Formula, Symmetry, Case, Functional, Isotropic ¹³C hyperfine coupling constant [MHz], Dipolar ¹³C hyperfine coupling constant T (A∥ = a_iso + 2T) [MHz], Atomic spin population (Voronoi partitioning) [electrons]
C, Fd-3m, "(B_C–C_i) defect complex, charge 0, spin 1/2, about Cs symmetry, nucleus: C with 4 C at 1.35 to 1.54 Å, 1.35 Å from the atom with the most spin", DD-PBE0 on HSE06 geometries, -22.7, 2.04, 0.002
4H-SiC, P63mc, "Mo_Si, 4H polytype, charge +1, spin 1/2, on the quasi-cubic site of Si, about Cs symmetry, nucleus: C with 4 Si at 1.88 to 1.89 Å, 4.84 Å from the atom with the most spin, mean of 2 alike", DD-PBE0 on HSE06 geometries, 2.44, 0.51, 0.004